Simulation summary

Calculations on MgNd2SiO6 (R-3, #148) with HSE06 hybrid DFT (remark: 4f levels left out) yield a calculated least direct gap of 6.01 eV and a calculated band gap with spin-orbit coupling of 5.81 eV.
Calculations on Ni5Ca2O12 (P-1, #2) with r2SCAN+U+rVV10 yield a calculated band gap of 1.16 eV.
With r2SCAN+rVV10, we obtain for the (11-21) surface of ZnGeTe2 (P3m1) a surface energy of 0.46 J/m2.
With r2SCAN meta-GGA, we obtain for NdNaS2 (R-3m, #166) a bulk modulus of 45 GPa.
With r2SCAN+rVV10, we obtain for CuAsS2 (R-3, #148) a volume of 20.1 Å³/atom.
With r2SCAN+rVV10, we obtain for In3Al7Sb10 (Cm) a binding energy of a hydrogen-like acceptor of 46.9 meV, an orbital radius of a hydrogen-like acceptor of 12.3 Å and a static permittivity that screens a point charge of 12.4.
With r2SCAN+rVV10, we obtain for LaNaSe2 (R-3m, #166) an energy of formation of -2.01 eV/atom.
Calculations on Sn2CaBa (Pmmn, #59) with r2SCAN meta-GGA yield a lowest plasma frequency of any direction of 1.17 eV, a highest plasma frequency of any direction of 2.73 eV, a root-mean-square Fermi velocity of 4.04 10⁵ m/s, a resistivity times mean free path of 51.5 10⁻¹⁶ Ω m², a resistivity times mean free path, along the best axis of 32.4 10⁻¹⁶ Ω m² and a resistivity times mean free path, along the worst axis of 124.6 10⁻¹⁶ Ω m².
With r2SCAN+rVV10, we obtain for ZnLi2GeSe2S2 (Pmn21, #31) a volume of 21.3 Å³/atom.
Calculations on Pt4Zr3 (R-3, #148) with r2SCAN meta-GGA yield an energy of formation of -1.16 eV/atom.
With r2SCAN meta-GGA, we obtain for Au2Mo3Si4(001) surface (I4/mmm, #139) a work function of 4.91 eV.
Calculations on the (010) surface of LaAsN2 (P21/c) with r2SCAN meta-GGA yield an ionization energy of 3.17 eV.
With r2SCAN meta-GGA, we obtain for HfSc3Ca2O8(010) surface (Pmn21, #31) a surface energy of 0.94 J/m2.
With r2SCAN meta-GGA, we obtain for SrCs2I4(110) surface (Pbam, #55) an ionization energy of 5.07 eV.
Calculations on 51R-SiC with G0W0 from r2SCAN yield a calculated least direct gap by G0W0 with spin-orbit coupling of 4.54 eV and a calculated excess of the least direct gap over the band gap by G0W0 with spin-orbit coupling of 1.24 eV.
With r2SCAN meta-GGA, we obtain for KBa4O4 (I4/m) (no spin) a density of 4.87 g/cm³, a cohesive energy of 4.60 eV/atom and a states at Fermi level of 0.274 per eV per atom.
Calculations on SnW5V (I4/mmm, #139) with r2SCAN meta-GGA yield an energy of formation of -0.01 eV/atom.
With r2SCAN meta-GGA, we obtain for CoLaGe2 (Cmcm, #63) a volume of 19.4 Å³/atom.
With r2SCAN meta-GGA, we obtain for Pd3IrSb4 (P-3m1, #164) a volume of 20.4 Å³/atom.
Calculations on W4Hf3C7 (P63/mmc, #194) with r2SCAN meta-GGA yield a volume of 11.1 Å³/atom.
Calculations on Rh4Zr11B25(0001) surface (P-3m1, #164) with r2SCAN meta-GGA yield a surface energy of 1.93 J/m2.
With the study of doping limits (r2SCAN, against HSE06's band edges), we obtain for AlSiCN (P3m1) a p-type doping limit above the valence-band top of 0.70 eV and a n-type doping limit below the conduction-band bottom of 0.73 eV.
With r2SCAN meta-GGA, we obtain for V11NiO18 (P1, #1) (remark: the magnetic order is undecided) a largest atomic moment of 1.51 μB, a magnetisation of 0.74 T, a size of the spin polarisation at Fermi level of 100 % and a lead of parallel spins over the best other order of -18 meV per magnetic atom.
With r2SCAN meta-GGA, we obtain for Sc4Se3SCl4 (P21/m, #11) an electronic permittivity by r2SCAN of 5.36.